DFT results

Task: estimate the r2SCAN+rVV10 result for amorphous Sb48Ge17Te35 (remark: a learned potential made the glass).
Answer: mass density 5.926 g cm⁻³, Young's modulus 27.4 GPa, mean coordination number 2.93, average bond distance 2.821 Å and E_form 0.0791 eV per atom

Q: What does r2SCAN with HSE06's shift give for a-SiO2-Li2O (molar ratio 94.7:5.3) (remark: a learned potential made the glass)?
A: The calculated Tauc gap is 7.78 eV and the n (λ = 633 nm) is 1.479.

Task: estimate the r2SCAN meta-GGA result for amorphous Si60H40 at 1.854 g/cm³ (remark: a learned potential made the glass).
Answer: low-frequency dielectric constant 9.86

Task: estimate the r2SCAN+rVV10 result for a-Al2O3-HfO2-La2O3 (molar ratio 35.3:56.1:8.6) (remark: a learned potential made the glass).
Answer: mass density 6.431 g cm⁻³, Young's modulus 144 GPa, average cation coordination 5.60, average bond distance 2.054 Å and E_form -3.52 eV per atom

Task: estimate the r2SCAN+rVV10 result for a-Si0.9Zr0.1O0.14N1.24 (remark: a learned potential made the glass).
Answer: mass density 3.304 g cm⁻³, Young's modulus 219 GPa, average cation coordination 4.18, average bond distance 1.792 Å and E_form -1.28 eV per atom

Task: estimate the r2SCAN with HSE06's shift result for a-La2O3-TiO2-HfO2 (molar ratio 25.8:40.3:34) (remark: a learned potential made the glass).
Answer: calculated Tauc gap 4.59 eV and n (λ = 633 nm) 2.119

Q: What does r2SCAN+rVV10 give for a-Hf0.72Si0.28O1.71N0.19 (remark: a learned potential made the glass)?
A: The mass density is 7.480 g cm⁻³, the Young's modulus is 127 GPa, the average cation coordination is 5.57, the average bond distance is 2.017 Å and the E_form is -3.27 eV per atom.

Task: estimate the r2SCAN with HSE06's shift result for amorphous Ta40Ba31Ti17Ge12 oxide (remark: a learned potential made the glass).
Answer: calculated Tauc gap 4.63 eV and n (λ = 633 nm) 1.968

Task: estimate the r2SCAN meta-GGA result for a-SnO2-Ga2O3-HfO2 (molar ratio 62.9:25.8:11.3) (remark: a learned potential made the glass).
Answer: low-frequency dielectric constant 13.9

Task: estimate the r2SCAN meta-GGA result for amorphous Hf72Al23Nb5 oxide (remark: a learned potential made the glass).
Answer: low-frequency dielectric constant 18.3

Task: estimate the r2SCAN meta-GGA result for a-C21N20Si59 (2.661 g/cm3) (remark: a learned potential made the glass).
Answer: low-frequency dielectric constant 13.0

Task: estimate the HSE06 hybrid DFT result for amorphous Si95Ti5 oxide (remark: a learned potential made the glass).
Answer: calculated gap with tail states 5.72 eV